Computed values

Formula, Space group, Method, Remark, E_f [eV atom⁻¹]
Zn2SnTe4 (zinc tin telluride), "P-42m, no. 111", AM05, -, -0.18
Ti2V3C4 (titanium vanadium carbide), "C2/m, no. 12", PET-OMAD-S (machine-learned potential), -, -0.73
intermetallic Y3Ru2Ga, "P4/mmm, no. 123", DFT (r2SCAN), -, -0.48
Zn3SSe2, "Immm, no. 71", DFT (r2SCAN), -, -0.57
MgZn2O3, Pmm2, DFT (PBEsol), -, -1.86
NaCaInF6, P3, vdW-DF-cx, -, -3.35
intermetallic MgCuGa, "I4mm, no. 107", hybrid DFT (HSE06), doubtful: it includes the strain energy of another functional's geometry, -0.10
Sn6SiC, P3m1, DFT (PBEsol), -, 0.49
MoSeTe, "Pm, no. 6", optB88-vdW, -, -0.42
Y4Cu2LiAgC2, I4/mmm, rSCAN, doubtful: it includes the strain energy of another functional's geometry, -0.19
BaZn4GeSi2, "P4/mmm, no. 123", DFT (PBEsol), -, -0.21
Rb4AuHCl2, "P2/m, no. 10", hybrid DFT (HSE06), -, -1.10
KNaCdTe2, I-4m2, PET-OMAD-S (machine-learned potential), -, -0.74
intermetallic Rh2Al2Sn, "P-3m1, no. 164", DFT (PBEsol), -, -0.65
intermetallic WCuNi2, "I-4m2, no. 119", DFT (PBEsol), -, 0.11
Ga4N3P, "P3m1, no. 156", RPA@r2SCAN, -, -0.40
intermetallic MgLaCu2, "R-3m, no. 166", DFT (PBEsol), -, -0.13
SrNi4O8 (strontium nickel oxide), "R-3m, no. 166", DFT (r2SCAN), -, -1.38
Ba2Cu2CoO2Se2, "I4/mmm, no. 139", DFT (r2SCAN), "doubtful: the run may have ended in a false, metastable or unconverged electronic or spin state", -1.46
intermetallic Mg3ZrPt4, "Im-3m, no. 229", DFT (r2SCAN), -, -0.91
Hf4N (hafnium nitride), "Cmmm, no. 65", hybrid DFT (HSE06), -, -0.78
Hf2TaZr3N6 (hafnium tantalum zirconium nitride), "R32, no. 155", SevenNet-l3i5 (machine-learned potential), -, -1.62
BaZnGaSi2 (barium zinc gallium silicide), "I-4m2, no. 119", hybrid DFT (HSE06), doubtful: it includes the strain energy of another functional's geometry, -0.29
MgMn3OTe3, "C2, no. 5", DFT (PBEsol), -, -0.37
Ga5AlN4Sb2, Pmm2, DFT (r2SCAN), -, -0.23
CdHgSe2 (cadmium mercury selenide), "Cm, no. 8", BEEF-vdW, -, -0.35
TaAsP, "P4/nmm, no. 129", DFT (PBEsol), -, -0.52
Ir3PtSi4 (iridium platinum silicide), "P4/mmm, no. 123", PET-OMAD-S (machine-learned potential), -, -0.37
In5Ga2P7 (indium gallium phosphide), "R3m, no. 160", DFT (r2SCAN), -, -0.39
SrCaSeTe, "R3m, no. 160", PET-OMat-S+D3(BJ) (machine-learned potential), -, -1.90
Nb3In, Cmmm, PET-OMat-S (machine-learned potential), -, 0.04
SbGaTe3, "P21/m, no. 11", MACE-MPA-0+D3(BJ) (machine-learned potential), -, -0.13